DFT results

Crystal  Symmetry  Case  Functional  Remark  Tantalum-181 axial hyperfine constant (A∥ − a)/2 [MHz]
monoclinic HfO2  P21/c, monoclinic  Ta-S pair (Ta_{Hf}–S_{O}), charge -1, spin 1, on the O site with 3 Hf at a mean 2.08 Å, about C1 symmetry, nucleus: Ta with 6 O at 2.14 to 2.24 Å and 1 S at 2.33 Å, part of the defect and with the most spin  r2SCAN on HSE06 geometries  transition-metal guests' couplings missed their lab check; the orbital term is left out, and may be large; the isotropic part lacks core polarization; in a test radical the isotropic part was over 25% off the all-electron value  17.1